DFT results

HISS gives IrRh2NiAl4 [R-3m, no. 166] a mean density of states in a window of roughly ±0.2 eV centred on EF of 0.441 states/eV per atom. r2SCAN+SOC predicts that silicon substituting for copper (Si_Cu) (site 1 of 2) in enargite-type Cu3SbS4 (on 1 of 12 sublattice sites) has a mean density of states in a window of roughly ±0.4 eV centred on EF of 0.430 states/eV per atom. HSE06 hybrid DFT gives a neutral iridium monovacancy (V_Ir) (site 3 of 4) in Sc2ZrIr9 [P4/mmm, no. 123] (24 atoms per supercell) a mean density of states in a window of roughly ±0.4 eV centred on EF of 0.651 states/eV per atom. DFT (PBEsol) gives Cr15Sb [Cm, no. 8] (intermediate defect pair) a mean density of states in a window of roughly ±0.4 eV centred on EF of 0.977 states/eV per atom. SOGGA11 predicts that Nb2VPt [P42/mmc] has a mean density of states in a window of roughly ±0.4 eV centred on EF of 1.185 states/eV per atom and a highest spin magnetic moment among all atomic sites of 0.002 Bohr magnetons. rev-vdW-DF2 gives a neutral selenium monovacancy (V_Se) in Hf2ZrS4Se2 [P-3m1, no. 164] (36-atom simulation cell, with respect to the elemental phases) (remark: doubtful) a formation energy of 3.17 eV. PBEsol+DMFT gives V4N3 (100) [I4/mmm, no. 139] (t_film = 4.0 Å) a largest screened d-shell local moment in the paramagnetic phase of 0.243 Bohr magnetons, a maximum instantaneous local moment of a d shell of 1.793 Bohr magnetons and a quasiparticle mass enhancement of 1.355. DFT (PBEsol) predicts that Te substituting for As (site 4 of 4) in BiAs2S4 [P1] (1 in 8) has a total spin moment per cell of 1 Bohr magnetons and a highest spin magnetic moment among all atomic sites of 0.204 Bohr magnetons. r2SCAN meta-GGA predicts that LaAgZn2 (001) [Pnma, no. 62] (t_film = 15.3 Å) has an electron work function of 2.80 eV. HSE06 hybrid DFT gives a neutral titanium monovacancy (v_Ti) (next to 4 C and 2 N) in Ti3VC2N2 [P4/mmm, no. 123] (32 atoms per supercell) a mean density of states in a window of roughly ±0.4 eV centred on EF of 0.309 states/eV per atom. MGGAC gives Ta2BP [P63/mmc] a mean density of states in a window of roughly ±0.2 eV centred on EF of 0.195 states/eV per atom. HSE06 hybrid DFT gives AlGaTe5 [I-4] a formation energy of -0.36 eV per atom.